Relaxed structures from a DFT study of these cases:
- a Ge dangling bond (backed by three Ge) with added H near the interface of GeO2 on Ge(110)
- a Ge dangling bond (backed by three Ge) near the interface of GeO2 on Ge(110)

They can include metastable forms and reference structures, such as a clean host or a free molecule. Learned potentials proposed many of the starting structures, and made any amorphous part.

A periodic cell (Ge127H5O71, net moment 1 μB), relaxed in r2SCAN:
203
Lattice="11.3532 0 0 0 12.0419 0 -0.2367 0.3268 27.2834" pbc="T T T"
Ge 2.773 2.114 0.684
Ge 8.464 6.129 0.719
Ge 1.339 0.139 0.841
Ge 2.617 6.176 0.752
Ge 2.655 10.081 0.791
Ge 8.397 10.127 0.776
Ge 7.078 0.129 0.9
Ge 8.647 1.959 0.935
Ge 7.246 3.987 0.861
Ge 1.322 4.081 0.876
Ge 1.184 8.143 1.026
Ge 7.057 8.117 1.015
Ge 4.246 2.122 2.698
Ge 4.239 6.11 2.69
Ge 5.582 0.075 2.819
Ge 5.711 4.1 2.802
Ge 9.872 6.106 2.8
Ge 4.164 10.104 2.8
Ge 9.818 10.15 2.812
Ge -0.004 0.049 2.898
Ge 9.994 2.085 2.935
Ge -0.019 4.125 2.922
Ge 5.633 8.122 2.972
Ge 11.221 8.144 3.03
Ge 2.815 2.101 4.749
Ge 2.826 6.096 4.748
Ge 7.011 0.096 4.829
Ge 8.46 6.107 4.832
Ge 8.448 10.157 4.839
Ge 1.414 0.068 4.878
Ge 8.468 2.092 4.853
Ge 1.407 4.109 4.885
Ge 7.052 4.101 4.852
Ge 1.39 8.101 4.926
Ge 7.063 8.128 4.947
Ge 2.811 10.103 4.853
Ge 4.202 2.084 6.8
Ge 4.258 6.08 6.752
Ge 9.879 10.133 6.837
Ge 5.618 12.121 6.843
Ge -0.038 0.097 6.865
Ge 9.903 2.107 6.855
Ge -0.021 4.125 6.885
Ge 5.647 4.07 6.851
Ge 9.878 6.103 6.856
Ge 5.652 8.094 6.938
Ge 11.28 8.114 6.887
Ge 4.219 10.092 6.863
Ge 2.778 2.133 8.816
Ge 7.069 12.128 8.821
Ge 1.368 0.116 8.874
Ge 8.49 2.098 8.857
Ge 7.064 4.099 8.863
Ge 1.407 4.181 8.89
Ge 8.489 6.105 8.903
Ge 2.945 6.332 8.852
H 3.955 7.657 8.866
Ge 1.29 8.152 8.903
Ge 2.761 10.13 8.85
Ge 8.468 10.104 8.86
Ge 7.05 8.088 8.968
Ge 4.211 2.074 10.805
Ge 4.234 10.08 10.817
Ge 5.625 12.104 10.791
Ge 9.921 2.136 10.853
Ge -0.024 4.15 10.904
Ge 5.638 4.064 10.855
Ge -0.055 8.118 10.942
Ge 9.883 10.111 10.866
Ge -0.055 12.13 10.884
Ge 4.234 6.059 10.961
Ge 9.848 6.117 10.973
Ge 5.644 8.081 11.018
Ge 7.151 12.136 12.696
Ge 2.786 2.064 12.802
Ge 8.47 2.131 12.823
Ge 1.416 12.076 12.85
Ge 1.357 4.068 12.934
Ge 6.949 4.092 12.913
Ge 2.788 6.084 12.939
Ge 1.458 8.139 12.894
Ge 2.917 10.141 12.853
Ge 8.49 10.09 12.873
Ge 8.371 6.11 12.993
Ge 6.994 8.154 13.109
Ge 5.864 0.26 14.707
Ge 9.864 1.941 14.82
Ge 4.188 2.027 14.802
Ge -0.031 8.069 14.832
Ge -0.051 12.006 14.808
Ge 11.189 4.004 14.888
Ge 5.447 4.13 14.906
Ge 9.904 6.081 14.924
Ge 9.896 10.038 14.856
Ge 4.369 10.366 14.859
Ge 4.145 6.231 14.997
Ge 5.523 8.248 15.213
O 7.028 0.359 16.097
O 3.07 1.626 16.138
O 6.764 3.954 16.1
H 9.004 10.025 16.097
O 3.116 10.685 16.069
O 0.846 4.076 16.36
O 3.019 6.206 16.378
O 0.811 8.13 16.404
O 0.765 11.94 16.389
O 9.083 6.368 16.493
Ge 8.466 1.233 16.685
Ge 2.461 12.145 16.757
O 6.126 8.141 16.901
H 6.333 11.428 17.218
Ge 2.033 7.303 17.31
O 5.612 10.883 17.602
O 11.14 1.925 17.765
Ge 6.919 3.702 17.822
O 9.225 12.064 17.757
Ge 0.251 3.584 17.928
O 8.018 2.37 17.951
O 2.936 8.569 18.09
Ge 9.148 5.828 18.153
Ge 6.099 9.337 18.213
O 10.259 4.538 18.47
O 7.565 5.156 18.533
O 2.745 12.249 18.466
O 5.427 3.202 18.582
O 1.297 6.34 18.568
Ge 10.424 0.722 18.826
O 7.725 9.303 18.864
O 1.55 3.603 19.077
O 9.49 7.134 19.271
O 0.146 11.518 19.405
O 3.835 5.298 19.459
Ge 2.094 5.169 19.606
O 5.091 9.089 19.619
Ge 3.377 8.888 19.751
Ge 1.829 11.709 19.848
Ge 4.798 3.954 20.028
Ge 8.267 8.131 20.034
O 9.899 1.664 20.187
O 6.922 7.101 20.443
O 2.452 10.196 20.434
O 3.148 7.611 20.906
O 3.669 3.071 21.002
O 6.174 4.356 21.015
O 1.943 0.836 21.134
O 1.511 5.406 21.228
O 7.532 0.701 21.318
O 8.779 8.96 21.494
O 4.681 0.494 21.638
Ge 6.683 5.89 21.65
Ge 9.003 1.577 21.657
Ge 3.341 1.588 21.848
Ge 1.974 6.909 21.974
O 8.666 3.21 22.098
O 0.545 7.892 22.169
O 6.279 10.383 22.212
Ge 6.236 12.136 22.316
O 5.332 6.493 22.594
O 8.082 5.732 22.697
Ge 7.711 9.533 22.777
O 10.02 0.977 22.938
O -0.002 10.526 22.986
O 2.872 1.889 23.504
Ge 8.624 4.253 23.478
O 2.679 6.477 23.514
Ge 0.233 8.907 23.549
O 8.536 10.754 23.686
Ge 10.103 11.495 23.745
O 7.212 8.266 23.847
O 6.391 0.772 23.926
Ge 5.732 7.361 24.042
O 10.201 4.52 24.178
O 4.566 3.898 24.341
O 10.131 8.378 24.407
O 4.432 8.426 24.562
O 7.446 3.752 24.676
O 1.562 8.751 24.706
Ge 3.064 3.091 24.759
O 1.759 4.268 24.825
Ge 2.037 7.066 25.015
H 3.985 12.282 24.976
O 0.203 2.144 25.163
Ge 5.942 4.462 25.248
Ge 0.075 3.9 25.257
O 6.101 6.198 25.281
Ge 5.454 12.203 25.294
O 10.505 11.632 25.428
O 0.442 6.386 25.474
O 5.99 10.538 25.583
Ge 10.436 7.457 25.871
Ge 4.758 9.371 26.01
O 3.244 2.301 26.317
Ge 10.863 1.046 26.353
O 9.066 6.54 26.406
O 3.085 6.761 26.374
O 3.375 10.283 26.563
O 5.924 1.004 26.745
O 9.332 1.836 26.752
H 9.037 10.419 26.816
O 5.723 4.06 26.925
O 11.105 4.241 26.958
O 5.403 8.301 27.206
O 10.921 8.544 27.152

A periodic cell (Ge127H5O71, charge -1), relaxed in r2SCAN:
203
Lattice="11.3532 0 0 0 12.0419 0 -0.2367 0.3268 27.2834" pbc="T T T"
Ge 2.737 2.111 0.68
Ge 8.443 6.125 0.707
Ge 2.61 6.158 0.709
Ge 1.314 0.126 0.843
Ge 2.619 10.058 0.776
Ge 8.376 10.126 0.761
Ge 7.052 0.126 0.885
Ge 8.631 1.949 0.923
Ge 7.232 3.979 0.854
Ge 1.287 4.081 0.856
Ge 1.155 8.116 1.001
Ge 7.038 8.117 1.008
Ge 4.214 6.099 2.627
Ge 4.215 2.122 2.68
Ge 5.527 0.06 2.779
Ge 5.689 4.094 2.786
Ge 9.846 6.103 2.791
Ge 4.126 10.085 2.777
Ge 9.784 10.142 2.804
Ge 11.318 0.041 2.898
Ge 9.966 2.081 2.929
Ge 11.312 4.12 2.91
Ge 5.604 8.105 2.959
Ge 11.197 8.142 3.006
Ge 2.795 2.099 4.739
Ge 2.824 6.098 4.688
Ge 6.946 0.081 4.783
Ge 8.406 2.058 4.824
Ge 8.433 6.091 4.827
Ge 2.787 10.095 4.838
Ge 8.387 10.15 4.819
Ge 1.394 0.064 4.873
Ge 1.395 4.114 4.869
Ge 7.014 4.091 4.851
Ge 1.372 8.089 4.897
Ge 7.019 8.104 4.949
Ge 4.195 6.114 6.716
Ge 5.61 0.09 6.832
Ge 4.187 2.095 6.793
Ge 9.836 2.061 6.811
Ge 11.255 4.055 6.819
Ge 9.873 6.09 6.84
Ge 11.248 8.125 6.842
Ge 4.211 10.106 6.844
Ge 9.836 10.13 6.8
Ge 5.607 4.102 6.858
Ge -0.06 12.112 6.857
Ge 5.621 8.103 6.961
Ge 2.561 6.102 8.479
Ge 2.774 2.105 8.81
Ge 1.296 4.083 8.805
Ge 1.296 8.126 8.808
Ge 2.782 10.091 8.834
Ge 7.064 12.126 8.818
Ge 8.479 2.095 8.853
Ge 7.05 4.105 8.871
Ge 8.495 6.095 8.894
Ge 8.472 10.104 8.854
Ge 1.375 12.121 8.857
Ge 7.058 8.082 8.978
H 3.482 6.135 9.903
Ge 4.222 2.098 10.811
Ge 9.937 2.121 10.85
Ge 4.255 10.075 10.815
Ge 9.928 10.09 10.846
Ge 5.635 12.116 10.795
Ge -0.019 4.142 10.89
Ge 5.693 4.06 10.914
Ge 0 8.087 10.892
Ge -0.033 12.119 10.871
Ge 9.859 6.116 10.964
Ge 5.728 8.12 11.077
Ge 4.437 6.086 11.287
Ge 7.198 12.138 12.684
Ge 2.811 2.052 12.815
Ge 8.532 2.118 12.843
Ge 2.923 10.133 12.84
Ge 1.43 12.074 12.848
Ge 1.39 4.061 12.923
Ge 7 4.068 12.945
Ge 1.492 8.111 12.874
Ge 8.572 10.112 12.878
Ge 8.38 6.117 12.991
Ge 2.833 6.072 13.095
Ge 7.062 8.205 13.146
Ge 5.902 0.25 14.688
Ge 9.915 1.912 14.837
Ge 4.231 2.029 14.807
Ge -0.006 8.048 14.803
Ge 4.394 10.362 14.823
Ge 0.016 11.996 14.846
Ge 11.208 3.998 14.875
Ge 5.475 4.148 14.918
Ge 9.915 6.076 14.914
Ge 9.957 10.043 14.866
Ge 4.161 6.242 15.142
Ge 5.561 8.26 15.216
O 7.057 0.319 16.095
O 6.793 3.923 16.112
H 9.048 10.011 16.096
O 3.215 10.67 16.112
O 3.147 1.609 16.17
O 0.877 4.09 16.348
O 0.872 8.079 16.355
O 0.846 11.926 16.422
O 9.103 6.357 16.495
Ge 8.486 1.21 16.685
O 3.207 6.268 16.654
Ge 2.541 12.127 16.786
O 6.169 8.258 16.908
H 6.33 11.496 17.269
Ge 2.045 7.344 17.383
O 11.175 1.924 17.769
Ge 6.938 3.678 17.831
O 5.652 11.007 17.785
O 9.264 12.049 17.758
Ge 0.284 3.585 17.912
O 8.015 2.328 17.967
Ge 9.168 5.814 18.151
O 2.75 8.717 18.187
Ge 6.112 9.408 18.252
O 10.289 4.529 18.466
O 7.595 5.127 18.544
O 2.797 12.235 18.501
O 5.433 3.209 18.591
O 1.283 6.362 18.615
Ge 10.456 0.716 18.824
O 7.735 9.333 18.917
O 1.592 3.608 19.054
O 9.495 7.128 19.269
O 0.178 11.514 19.413
O 3.849 5.317 19.503
Ge 2.106 5.174 19.61
O 5.074 9.047 19.61
Ge 3.359 8.935 19.804
Ge 1.853 11.727 19.875
Ge 4.809 3.96 20.038
Ge 8.276 8.122 20.041
O 9.916 1.649 20.187
O 6.926 7.093 20.436
O 2.515 10.265 20.549
O 3.127 7.629 20.925
O 3.686 3.085 21.025
O 6.189 4.353 21.023
O 1.927 0.891 21.129
O 1.505 5.389 21.23
O 7.521 0.701 21.295
O 8.787 8.928 21.516
O 4.667 0.488 21.626
Ge 8.993 1.575 21.64
Ge 6.683 5.893 21.649
Ge 3.341 1.599 21.854
Ge 1.943 6.904 21.963
O 8.655 3.211 22.072
O 0.503 7.875 22.144
O 6.278 10.374 22.179
Ge 6.227 12.126 22.291
O 5.324 6.493 22.583
O 8.082 5.734 22.696
Ge 7.701 9.524 22.773
O 9.988 0.983 22.943
O -0.046 10.521 22.949
O 2.872 1.88 23.511
Ge 8.609 4.243 23.461
O 2.653 6.476 23.499
Ge 0.19 8.902 23.515
O 8.509 10.759 23.68
Ge 10.08 11.494 23.736
O 7.19 8.266 23.847
O 6.378 0.762 23.9
Ge 5.71 7.36 24.036
O 10.189 4.494 24.155
O 4.545 3.902 24.336
O 10.093 8.376 24.382
O 4.413 8.431 24.543
O 7.423 3.743 24.651
O 1.528 8.761 24.663
Ge 3.049 3.089 24.762
O 1.736 4.256 24.809
Ge 2.001 7.078 24.987
H 3.973 12.283 24.959
O 0.191 2.123 25.159
Ge 0.055 3.877 25.243
Ge 5.927 4.457 25.239
O 6.083 6.194 25.271
Ge 5.442 12.201 25.273
O 0.411 6.39 25.439
O 10.502 11.616 25.413
O 5.967 10.534 25.566
Ge 10.401 7.452 25.846
Ge 4.734 9.37 25.999
O 3.226 2.3 26.317
O 3.062 6.777 26.329
Ge 10.845 1.027 26.352
O 9.031 6.534 26.381
O 3.349 10.279 26.547
O 5.931 1.011 26.709
O 9.309 1.814 26.734
H 9.006 10.42 26.794
O 5.711 4.051 26.911
O 11.07 4.238 26.933
O 10.894 8.537 27.122
O 5.388 8.298 27.187

A periodic cell (Ge127H5O71, charge -1), relaxed in r2SCAN:
203
Lattice="11.3532 0 0 0 12.0419 0 -0.2367 0.3268 27.2834" pbc="T T T"
Ge 2.772 2.11 0.693
Ge 8.463 6.122 0.734
Ge 1.34 0.133 0.849
Ge 2.618 6.17 0.758
Ge 2.656 10.073 0.799
Ge 8.394 10.118 0.789
Ge 7.074 0.121 0.909
Ge 8.645 1.951 0.94
Ge 7.242 3.98 0.872
Ge 1.32 4.076 0.885
Ge 1.182 8.136 1.033
Ge 7.052 8.108 1.026
Ge 4.24 2.118 2.709
Ge 4.232 6.104 2.701
Ge 5.577 0.071 2.825
Ge 5.707 4.095 2.811
Ge 9.871 6.099 2.811
Ge 4.161 10.098 2.807
Ge 9.821 10.146 2.82
Ge -0.003 0.045 2.906
Ge 9.993 2.079 2.936
Ge -0.018 4.118 2.932
Ge 5.63 8.115 2.983
Ge 11.222 8.137 3.039
Ge 7.009 0.095 4.833
Ge 2.811 2.104 4.763
Ge 2.823 6.08 4.761
Ge 8.456 6.105 4.842
Ge 8.447 10.154 4.841
Ge 1.413 0.068 4.887
Ge 8.469 2.087 4.854
Ge 1.388 4.104 4.908
Ge 7.055 4.093 4.856
Ge 1.393 8.094 4.937
Ge 2.808 10.103 4.862
Ge 7.063 8.13 4.961
Ge 4.27 6.081 6.748
Ge 5.61 0.089 6.841
Ge 4.185 2.087 6.824
Ge 5.639 4.066 6.846
Ge 9.883 10.13 6.837
Ge -0.045 0.099 6.873
Ge 9.902 2.112 6.852
Ge 0.001 4.104 6.943
Ge 9.889 6.077 6.857
Ge 11.275 8.102 6.895
Ge 4.219 10.102 6.87
Ge 5.647 8.101 6.955
Ge 2.718 2.192 8.813
H 4.094 7.901 8.842
Ge 2.753 10.155 8.85
Ge 7.067 12.132 8.817
Ge 1.377 0.139 8.872
Ge 8.485 2.102 8.854
Ge 7.059 4.105 8.861
Ge 1.51 4.354 8.884
Ge 8.494 6.107 8.902
Ge 3.119 6.569 8.853
Ge 1.296 8.172 8.901
Ge 8.473 10.11 8.858
Ge 7.061 8.094 8.969
Ge 4.195 2.082 10.775
Ge 0.001 4.134 10.844
Ge 4.236 10.089 10.806
Ge 5.617 12.117 10.784
Ge 9.92 2.146 10.851
Ge 5.628 4.068 10.855
Ge -0.064 8.11 10.924
Ge 9.889 10.114 10.862
Ge -0.061 12.139 10.871
Ge 4.246 6.071 10.963
Ge 9.861 6.093 10.97
Ge 5.65 8.091 11.016
Ge 7.15 12.14 12.684
Ge 2.788 2.075 12.788
Ge 8.471 2.132 12.814
Ge 2.905 10.148 12.835
Ge 1.415 12.089 12.833
Ge 1.343 4.069 12.905
Ge 6.953 4.089 12.903
Ge 2.787 6.08 12.931
Ge 1.457 8.136 12.874
Ge 8.495 10.097 12.867
Ge 8.369 6.111 12.981
Ge 7.003 8.165 13.101
Ge 5.861 0.257 14.692
Ge 9.868 1.939 14.809
Ge 4.192 2.032 14.786
Ge -0.03 8.064 14.813
Ge 9.906 10.041 14.845
Ge 4.357 10.369 14.836
Ge -0.042 12.008 14.796
Ge 11.193 4.004 14.871
Ge 5.45 4.137 14.891
Ge 9.901 6.078 14.911
Ge 4.147 6.238 14.986
Ge 5.527 8.262 15.194
O 7.027 0.345 16.088
O 3.084 1.63 16.136
O 6.762 3.961 16.097
H 9.017 10.029 16.089
O 3.15 10.684 16.097
O 0.846 4.082 16.352
O 3.052 6.21 16.399
O 0.814 8.117 16.389
O 0.779 11.94 16.38
O 9.092 6.362 16.494
Ge 8.465 1.225 16.668
Ge 2.473 12.15 16.75
O 6.131 8.187 16.889
H 6.328 11.456 17.228
Ge 2.037 7.302 17.3
O 5.63 10.938 17.686
O 11.15 1.923 17.766
Ge 6.92 3.696 17.812
O 9.226 12.061 17.75
O 8.012 2.36 17.94
Ge 0.258 3.583 17.917
Ge 9.153 5.818 18.149
O 2.912 8.581 18.094
Ge 6.101 9.361 18.216
O 2.739 0.224 18.464
O 10.269 4.534 18.478
O 7.573 5.142 18.536
O 5.429 3.199 18.582
O 1.302 6.342 18.564
Ge 10.423 0.721 18.818
O 7.726 9.299 18.875
O 1.56 3.603 19.066
O 9.488 7.122 19.276
O 0.143 11.518 19.407
O 3.841 5.299 19.469
Ge 2.098 5.169 19.598
O 5.088 9.073 19.614
Ge 3.373 8.889 19.748
Ge 1.828 11.713 19.841
Ge 4.8 3.947 20.027
Ge 8.264 8.119 20.034
O 9.892 1.658 20.181
O 6.919 7.089 20.447
O 2.458 10.205 20.434
O 3.142 7.618 20.911
O 3.672 3.063 21
O 6.173 4.346 21.021
O 1.939 0.835 21.134
O 1.511 5.403 21.22
O 7.527 0.693 21.317
O 8.777 8.944 21.498
O 4.676 0.483 21.64
Ge 9 1.568 21.653
Ge 6.681 5.88 21.654
Ge 3.339 1.582 21.848
Ge 1.968 6.905 21.972
O 8.663 3.199 22.099
O 0.534 7.88 22.168
O 6.277 10.373 22.209
Ge 6.232 12.126 22.316
O 5.329 6.484 22.595
O 8.081 5.72 22.7
Ge 7.708 9.523 22.777
O 10.019 0.965 22.931
O -0.011 10.514 22.984
O 2.871 1.883 23.503
Ge 8.62 4.24 23.481
O 2.671 6.47 23.511
Ge 0.223 8.895 23.549
O 8.531 10.749 23.683
Ge 10.1 11.486 23.747
O 7.207 8.256 23.846
O 6.385 0.764 23.924
Ge 5.727 7.352 24.045
O 10.197 4.505 24.18
O 4.561 3.892 24.344
O 10.123 8.37 24.41
O 4.427 8.417 24.561
O 7.438 3.737 24.674
O 1.559 8.744 24.699
Ge 3.06 3.083 24.764
O 1.753 4.258 24.817
Ge 2.031 7.057 25.015
H 3.983 12.278 24.977
O 0.199 2.134 25.166
Ge 0.072 3.889 25.263
Ge 5.939 4.451 25.254
O 6.102 6.186 25.279
Ge 5.451 12.195 25.296
O 10.506 11.626 25.427
O 0.433 6.38 25.464
O 5.983 10.528 25.571
Ge 10.43 7.449 25.876
Ge 4.755 9.362 26.012
O 3.239 2.294 26.319
Ge 10.861 1.036 26.362
O 9.059 6.535 26.411
O 3.079 6.753 26.372
O 3.374 10.273 26.563
O 5.928 0.995 26.743
O 9.327 1.826 26.75
H 9.021 10.409 26.819
O 5.72 4.052 26.928
O 11.104 4.237 26.96
O 10.927 8.542 27.146
O 5.413 8.287 27.194

A periodic cell (Ge127H5O71, charge -1), relaxed in r2SCAN:
203
Lattice="11.3532 0 0 0 12.0419 0 -0.2367 0.3268 27.2834" pbc="T T T"
Ge 2.764 2.118 0.697
Ge 8.466 6.125 0.735
Ge 1.338 0.134 0.849
Ge 2.64 6.172 0.757
Ge 2.652 10.07 0.801
Ge 8.387 10.12 0.787
Ge 7.072 0.125 0.905
Ge 8.639 1.958 0.943
Ge 7.238 3.987 0.868
Ge 1.318 4.094 0.884
Ge 1.187 8.125 1.034
Ge 7.05 8.107 1.02
Ge 4.244 2.125 2.707
Ge 5.572 0.072 2.819
Ge 5.692 4.121 2.794
Ge 4.172 6.098 2.761
Ge 9.876 6.104 2.812
Ge 4.161 10.098 2.806
Ge 9.816 10.138 2.815
Ge -0.019 0.047 2.898
Ge 9.996 2.091 2.936
Ge -0.004 4.128 2.942
Ge 5.604 8.094 2.958
Ge 11.232 8.139 3.043
Ge 2.79 2.117 4.743
Ge 7.01 0.09 4.824
Ge 8.463 2.085 4.847
Ge 7.045 4.092 4.833
Ge 8.458 6.102 4.845
Ge 2.778 10.082 4.84
Ge 8.445 10.147 4.84
Ge 1.416 0.067 4.865
Ge 1.458 4.184 4.884
Ge 1.433 8.023 4.915
Ge 7.05 8.123 4.92
Ge 3.007 6.101 4.983
Ge -0.035 0.088 6.849
Ge 5.621 0.097 6.84
Ge 4.191 2.083 6.782
Ge 9.899 2.091 6.846
Ge 5.687 4.013 6.849
Ge -0.033 4.101 6.843
Ge 4.212 10.131 6.833
Ge 9.893 10.122 6.835
Ge 9.893 6.103 6.863
Ge -0.043 8.111 6.866
Ge 5.697 8.206 6.939
Ge 4.572 6.105 7.364
H 5.49 6.084 8.723
Ge 2.774 2.102 8.81
Ge 2.783 10.107 8.839
Ge 7.085 12.126 8.815
Ge 8.519 2.079 8.872
Ge 1.334 4.102 8.881
Ge 7.093 4.059 8.864
Ge 2.714 6.114 8.937
Ge 8.479 6.1 8.891
Ge 1.327 8.117 8.89
Ge 8.507 10.12 8.872
Ge 1.37 12.124 8.865
Ge 7.087 8.125 8.96
Ge 4.213 2.087 10.799
Ge 5.619 4.096 10.829
Ge 4.241 10.097 10.811
Ge 5.63 12.119 10.779
Ge 9.928 2.105 10.873
Ge -0.048 4.125 10.912
Ge 4.184 6.09 10.912
Ge -0.037 8.117 10.925
Ge 9.909 10.117 10.873
Ge -0.029 12.123 10.896
Ge 9.853 6.118 10.952
Ge 5.634 8.09 10.973
Ge 7.146 12.127 12.691
Ge 2.791 2.069 12.799
Ge 8.456 2.125 12.817
Ge 2.915 10.136 12.843
Ge 1.363 4.075 12.926
Ge 6.934 4.091 12.89
Ge 2.802 6.091 12.943
Ge 1.457 8.132 12.89
Ge 8.484 10.079 12.859
Ge 1.43 12.079 12.857
Ge 8.363 6.107 12.97
Ge 6.974 8.147 13.081
Ge 5.86 0.253 14.701
Ge 9.856 1.938 14.812
Ge 4.193 2.031 14.796
Ge -0.041 8.064 14.817
Ge 9.886 10.033 14.847
Ge 4.363 10.362 14.844
Ge -0.056 12.002 14.8
Ge 11.185 4.003 14.873
Ge 5.453 4.136 14.899
Ge 9.891 6.078 14.905
Ge 4.14 6.231 15.005
Ge 5.52 8.248 15.201
O 7.023 0.344 16.097
O 3.07 1.625 16.131
O 6.77 3.948 16.097
H 9 10.023 16.093
O 3.124 10.682 16.072
O 0.836 4.085 16.353
O 3.051 6.207 16.42
O 0.803 8.11 16.391
O 0.762 11.936 16.385
O 9.082 6.36 16.486
Ge 8.461 1.225 16.678
Ge 2.459 12.144 16.746
O 6.136 8.17 16.89
H 6.317 11.443 17.226
Ge 2.027 7.303 17.308
O 5.61 10.914 17.657
O 11.143 1.925 17.764
Ge 6.918 3.696 17.816
O 9.225 12.059 17.753
Ge 0.249 3.585 17.92
O 8.008 2.357 17.951
Ge 9.147 5.824 18.145
O 2.894 8.593 18.093
Ge 6.095 9.349 18.214
O 10.259 4.536 18.474
O 7.567 5.147 18.532
O 2.74 12.255 18.458
O 5.422 3.206 18.579
O 1.29 6.343 18.569
Ge 10.423 0.719 18.82
O 7.72 9.307 18.873
O 1.553 3.605 19.065
O 9.486 7.133 19.262
O 0.146 11.517 19.403
O 3.832 5.302 19.467
Ge 2.09 5.171 19.603
O 5.081 9.061 19.609
Ge 3.365 8.89 19.748
Ge 1.83 11.715 19.842
Ge 4.795 3.954 20.027
Ge 8.264 8.127 20.031
O 9.895 1.657 20.183
O 6.922 7.091 20.438
O 2.465 10.211 20.441
O 3.124 7.613 20.899
O 3.667 3.07 21.001
O 6.171 4.353 21.015
O 1.938 0.844 21.127
O 1.497 5.403 21.222
O 7.522 0.706 21.315
O 8.776 8.953 21.493
O 4.674 0.491 21.634
Ge 6.68 5.887 21.65
Ge 8.997 1.575 21.652
Ge 3.337 1.588 21.85
Ge 1.953 6.908 21.97
O 8.669 3.211 22.087
O 0.522 7.889 22.163
O 6.276 10.381 22.199
Ge 6.229 12.133 22.314
O 5.326 6.495 22.584
O 8.081 5.728 22.693
Ge 7.705 9.531 22.773
O 10.013 0.974 22.934
O -0.018 10.522 22.982
O 2.866 1.885 23.504
Ge 8.619 4.247 23.474
O 2.665 6.477 23.504
Ge 0.216 8.903 23.547
O 8.525 10.759 23.677
Ge 10.095 11.495 23.748
O 7.205 8.26 23.836
O 6.378 0.771 23.921
Ge 5.723 7.358 24.038
O 10.195 4.509 24.176
O 4.556 3.892 24.339
O 10.118 8.381 24.411
O 4.426 8.426 24.55
O 7.432 3.737 24.657
O 1.557 8.752 24.689
Ge 3.055 3.087 24.765
O 1.748 4.262 24.81
Ge 2.027 7.065 25.009
H 3.976 12.285 24.976
O 0.194 2.139 25.165
Ge 5.936 4.452 25.246
Ge 0.068 3.895 25.262
O 6.103 6.187 25.265
Ge 5.444 12.201 25.295
O 10.497 11.633 25.428
O 0.429 6.386 25.451
O 5.979 10.534 25.564
Ge 10.43 7.458 25.876
Ge 4.754 9.365 26.007
O 3.231 2.3 26.321
Ge 10.858 1.043 26.365
O 9.061 6.541 26.412
O 3.081 6.76 26.357
O 3.375 10.275 26.567
O 5.922 1 26.741
O 9.325 1.835 26.755
H 9.025 10.412 26.825
O 5.722 4.054 26.919
O 11.102 4.244 26.958
O 10.935 8.549 27.143
O 5.423 8.282 27.174
